Q: What does PBEsol (partly with r2SCAN force constants) + T-matrix and Boltzmann transport give for Se on O's site in alpha-Al2O3 (R-3c) (neutral, 1e20 defects/cm³, averaged over directions) (remark: the same calculation in r2SCAN missed its lab check)?
A: The lattice thermal conductivity at 200 K is 41.5 W/(m K), the lattice thermal conductivity at 400 K is 19.6 W/(m K) and the lattice thermal conductivity at 600 K is 13.6 W/(m K).

Task: estimate the PBEsol (partly with r2SCAN force constants) + T-matrix and Boltzmann transport result for Al-site K (KAl) in wurtzite AlN (P6_3mc, #186) (charge state -2, free-carrier scattering neglected, defect concentration 1 × 10²⁰ cm⁻³, directionally averaged) (remark: the same calculation in r2SCAN missed its lab check on dopants that give free carriers; the defect's scattering is probably a little low).
Answer: lattice thermal conductivity at 200 K 153 W/(m K), lattice thermal conductivity at 400 K 89.7 W/(m K) and lattice thermal conductivity at 600 K 65.9 W/(m K)

Task: estimate the PBEsol (partly with r2SCAN force constants) + T-matrix and Boltzmann transport result for B-site Y (YB) in cubic BP (neutral charge state, relaxed off-site Y, defect density 1e20 cm^-3) (remark: the same calculation in r2SCAN missed its lab check; may not be converged in the phonon mesh; from a small supercell, whose images affect the defect strongly).
Answer: lattice thermal conductivity at 200 K 153 W/(m K), lattice thermal conductivity at 400 K 88.2 W/(m K) and lattice thermal conductivity at 600 K 68.4 W/(m K)

Task: estimate the r2SCAN + T-matrix and Boltzmann transport result for C-site Nb (NbC) in 3C-SiC (defect charge +1, Nb in a relaxed off-site position, scattering by free carriers excluded, 1e20 defects per cm³) (remark: this method missed its lab check on dopants that give free carriers; the defect's scattering is probably a little low; may not be converged in the phonon mesh).
Answer: lattice thermal conductivity at 200 K 220 W/(m K), lattice thermal conductivity at 400 K 135 W/(m K) and lattice thermal conductivity at 600 K 101 W/(m K)

Task: estimate the PBEsol (partly with r2SCAN force constants) + T-matrix and Boltzmann transport result for Al-site Ti (TiAl) in B3 AlP (defect charge +1, concentration 1e20 cm⁻³, carrier-phonon scattering not included) (remark: the same calculation in r2SCAN missed its lab check on dopants that give free carriers; the defect's scattering is probably a little low).
Answer: lattice thermal conductivity at 200 K 69.8 W/(m K), lattice thermal conductivity at 400 K 36.8 W/(m K) and lattice thermal conductivity at 600 K 25.3 W/(m K)

Task: estimate the HSE06 (partly with r2SCAN force constants) + T-matrix and Boltzmann transport result for Y on C's site in C (Fd-3m) (neutral, 1 unpaired electron, 1e20 defects/cm³) (remark: the same calculation in r2SCAN missed its lab check; leaves out scattering by the defect's spin or reorientation; from a small supercell, whose images affect the defect strongly; rough, as an atom is too loosely held to be harmonic).
Answer: lattice thermal conductivity at 200 K 476 W/(m K), lattice thermal conductivity at 400 K 393 W/(m K) and lattice thermal conductivity at 600 K 371 W/(m K)

Task: estimate the PBEsol (partly with r2SCAN force constants) + T-matrix and Boltzmann transport result for Ga-site Ta (TaGa) in zinc blende GaP (1×10^20 uncharged defects per cm³, each with 2 unpaired electrons) (remark: the same calculation in r2SCAN missed its lab check; leaves out scattering by the defect's spin or reorientation; from a small supercell, whose images affect the defect strongly).
Answer: lattice thermal conductivity at 200 K 47.0 W/(m K), lattice thermal conductivity at 400 K 26.6 W/(m K) and lattice thermal conductivity at 600 K 19.0 W/(m K)

Q: What does HSE06 (partly with r2SCAN force constants) + T-matrix and Boltzmann transport give for In-site Hf (HfIn) in zinc blende InP (defect charge +1, concentration 1e20 cm⁻³, carrier-phonon scattering not included) (remark: the same calculation in r2SCAN missed its lab check on dopants that give free carriers; the defect's scattering is probably a little low)?
A: The lattice thermal conductivity at 200 K is 45.3 W/(m K), the lattice thermal conductivity at 400 K is 25.9 W/(m K) and the lattice thermal conductivity at 600 K is 18.0 W/(m K).

Q: What does PBEsol (partly with r2SCAN force constants) + T-matrix and Boltzmann transport give for the Mg interstitial (Mg_i) in B1 N1 (F-43m, #216) (defect charge +2, concentration 1e20 cm⁻³, carrier-phonon scattering not included) (remark: the same calculation in r2SCAN missed its lab check on dopants that give free carriers; the defect's scattering is probably a little low; from a small supercell, whose images affect the defect strongly)?
A: The lattice thermal conductivity at 200 K is 552 W/(m K), the lattice thermal conductivity at 400 K is 249 W/(m K) and the lattice thermal conductivity at 600 K is 208 W/(m K).

Q: What does r2SCAN + T-matrix and Boltzmann transport give for As on Zn's site in ZnInGaO4 (R3m) (ordered model, charge +3, no free-carrier scattering, 1e20 defects/cm³, averaged over directions) (remark: this method missed its lab check on dopants that give free carriers; the defect's scattering is probably a little low; the real, disordered material conducts heat much less well)?
A: The lattice thermal conductivity at 200 K is 25.6 W/(m K), the lattice thermal conductivity at 400 K is 12.7 W/(m K) and the lattice thermal conductivity at 600 K is 8.69 W/(m K).

Task: estimate the HSE06 (partly with r2SCAN force constants) + T-matrix and Boltzmann transport result for O-site P (PO) in alpha-Ga2O3 (R-3c, #167) (charge state -1, free-carrier scattering neglected, defect concentration 1 × 10²⁰ cm⁻³, directionally averaged) (remark: the same calculation in r2SCAN missed its lab check on dopants that give free carriers; the defect's scattering is probably a little low).
Answer: lattice thermal conductivity at 200 K 16.9 W/(m K), lattice thermal conductivity at 400 K 8.79 W/(m K) and lattice thermal conductivity at 600 K 6.14 W/(m K)

Q: What does HSE06 (partly with r2SCAN force constants) + T-matrix and Boltzmann transport give for the F interstitial (F_i) in zinc blende BAs (defect charge -1, concentration 1e20 cm⁻³, carrier-phonon scattering not included) (remark: the same calculation in r2SCAN missed its lab check on dopants that give free carriers)?
A: The lattice thermal conductivity at 200 K is 396 W/(m K), the lattice thermal conductivity at 400 K is 260 W/(m K) and the lattice thermal conductivity at 600 K is 198 W/(m K).

Task: estimate the PBEsol (partly with r2SCAN force constants) + T-matrix and Boltzmann transport result for As on a lattice site (AsSi) in diamond cubic Si (Fd-3m, #227) (defect charge +1, concentration 1e20 cm⁻³, carrier-phonon scattering not included) (remark: the same calculation in r2SCAN missed its lab check on dopants that give free carriers).
Answer: lattice thermal conductivity at 200 K 131 W/(m K), lattice thermal conductivity at 400 K 63.6 W/(m K) and lattice thermal conductivity at 600 K 42.4 W/(m K)

Q: What does r2SCAN + T-matrix and Boltzmann transport give for Ga-site Si (SiGa) in zinc blende GaAs (F-43m, #216) (defect charge +1, concentration 1e20 cm⁻³, carrier-phonon scattering not included) (remark: this method missed its lab check on dopants that give free carriers; the defect's scattering is probably a little low)?
A: The lattice thermal conductivity at 200 K is 52.4 W/(m K), the lattice thermal conductivity at 400 K is 26.0 W/(m K) and the lattice thermal conductivity at 600 K is 17.0 W/(m K).

Task: estimate the HSE06 (partly with r2SCAN force constants) + T-matrix and Boltzmann transport result for Mn on Ga's site in wurtzite GaN (P63mc) (neutral, 4 unpaired electrons, 1e20 defects/cm³, averaged over directions) (remark: the same calculation in r2SCAN missed its lab check; leaves out scattering by the defect's spin or reorientation; from a small supercell, whose images affect the defect strongly).
Answer: lattice thermal conductivity at 200 K 127 W/(m K), lattice thermal conductivity at 400 K 80.4 W/(m K) and lattice thermal conductivity at 600 K 60.1 W/(m K)

Q: What does r2SCAN + T-matrix and Boltzmann transport give for Mg-site Er (ErMg) in periclase (MgO) (defect charge +1, concentration 1e20 cm⁻³, carrier-phonon scattering not included) (remark: this method missed its lab check on dopants that give free carriers; the defect's scattering is probably a little low)?
A: The lattice thermal conductivity at 200 K is 50.0 W/(m K), the lattice thermal conductivity at 400 K is 28.9 W/(m K) and the lattice thermal conductivity at 600 K is 19.6 W/(m K).

Q: What does HSE06 (partly with r2SCAN force constants) + T-matrix and Boltzmann transport give for Al-site C (CAl) in zinc blende AlAs (defect charge +1, concentration 1e20 cm⁻³, carrier-phonon scattering not included) (remark: the same calculation in r2SCAN missed its lab check on dopants that give free carriers; the defect's scattering is probably a little low)?
A: The lattice thermal conductivity at 200 K is 70.3 W/(m K), the lattice thermal conductivity at 400 K is 37.9 W/(m K) and the lattice thermal conductivity at 600 K is 26.5 W/(m K).

Q: What does HSE06 (partly with r2SCAN force constants) + T-matrix and Boltzmann transport give for Zn on a lattice site (ZnGe) in alpha-Ge (defect charge -2, concentration 1e20 cm⁻³, carrier-phonon scattering not included) (remark: the same calculation in r2SCAN missed its lab check on dopants that give free carriers)?
A: The lattice thermal conductivity at 200 K is 71.9 W/(m K), the lattice thermal conductivity at 400 K is 38.0 W/(m K) and the lattice thermal conductivity at 600 K is 25.8 W/(m K).

Task: estimate the HSE06 (partly with r2SCAN force constants) + T-matrix and Boltzmann transport result for Ge-site Pb (PbGe) in zinc blende GeSi (ordered structure, neutral charge state, defect concentration 1×10²⁰ cm⁻³) (remark: the same calculation in r2SCAN missed its lab check; the real, disordered material conducts heat much less well).
Answer: lattice thermal conductivity at 200 K 59.6 W/(m K), lattice thermal conductivity at 400 K 36.8 W/(m K) and lattice thermal conductivity at 600 K 28.2 W/(m K)

Task: estimate the PBEsol (partly with r2SCAN force constants) + T-matrix and Boltzmann transport result for the H interstitial (H_i) in wurtzite InN (charge state +1, free-carrier scattering neglected, defect concentration 1 × 10²⁰ cm⁻³, directionally averaged) (remark: the same calculation in r2SCAN missed its lab check on dopants that give free carriers; the defect's scattering is probably a little low; from a small supercell, whose images affect the defect strongly; the host's gap nearly or wholly closes in this functional; rough, as an atom is too loosely held to be harmonic).
Answer: lattice thermal conductivity at 200 K 84.9 W/(m K), lattice thermal conductivity at 400 K 46.7 W/(m K) and lattice thermal conductivity at 600 K 32.2 W/(m K)

Q: What does PBEsol (partly with r2SCAN force constants) + T-matrix and Boltzmann transport give for Al-site Zn (ZnAl) in cubic AlSb (defect charge -1, concentration 1e20 cm⁻³, carrier-phonon scattering not included) (remark: the same calculation in r2SCAN missed its lab check on dopants that give free carriers; the defect's scattering is probably a little low)?
A: The lattice thermal conductivity at 200 K is 46.2 W/(m K), the lattice thermal conductivity at 400 K is 22.7 W/(m K) and the lattice thermal conductivity at 600 K is 14.6 W/(m K).